Computed values

- t-ZrO2, -3% uniaxial strain along [001]: PET-OMat-S (machine-learned potential) lowest optical-branch frequency at the BZ center (negative for an imaginary mode) 106.4 cm^-1
- trigonal HfSi2C2Sn (P3m1, trigonal): PET-MAD-S 1.6 (machine-learned potential) lowest optical-branch frequency at the BZ center (negative for an imaginary mode) 17.95 cm^-1
- trigonal CuAlTe2 (P3m1, trigonal), -1% biaxial strain in the (0001) plane: GGA-PBE lowest optical-branch frequency at the BZ center (negative for an imaginary mode) 36.72 cm^-1
- rhombohedral CSi9 (R3m, rhombohedral): PET-OMat-S (machine-learned potential) lowest optical-branch frequency at the BZ center (negative for an imaginary mode) 85.23 cm^-1